Calculated properties

| crystal | system | functional | remark | isotropic hyperfine parameter a(⁶⁹Ga) [MHz] | ⁶⁹Ga anisotropic hyperfine parameter b (A∥ = a + 2b) [MHz] |
|---|---|---|---|---|---|
| gallium nitride (GaN) | manganese–aluminum complex (Mn<sub>Ga</sub>–Al<sub>Ga</sub>), charge +1, spin 3/2, about C1 symmetry, nucleus: Ga with 4 N at 1.93 to 2.00 Å, 3.22 Å from the atom with the most spin | HSE06 | the isotropic part lacks core polarization | 27.7 | 1.65 |